First-principles data

RuScB2 [Pnma] / DFT-r2SCAN / average Bader volume per Sc atom: 9.9 Å3 / average Bader volume per Ru atom: 16.7 Å3 / average Bader volume per B atom: 9.1 Å3